Computed values

According to r2SCAN, SnWO5 (space group Pmn21, #31) has a longest Sn–neighbour distance in the first coordination sphere of 2.082 Å.

According to PBEsol, SnSiO4 (space group Cmmm) (+1% biaxial strain in the (010) plane) has a longest Sn–neighbour distance in the first coordination sphere of 2.076 Å.

According to PBEsol, Sn (space group Imma, #74) (-3% biaxial strain in the (001) plane) has a longest Sn–neighbour distance in the first coordination sphere of 3.446 Å and a perpendicular strain ε⊥ along the (001) normal of 2.078 %.

At the rev-vdW-DF2 level, orthorhombic SnS (space group Pnma, #62) (-1.5% biaxial strain in the (100) plane) shows a longest Sn–neighbour distance in the first coordination sphere of 2.690 Å and a perpendicular strain ε⊥ along the (100) normal of 0.854 %.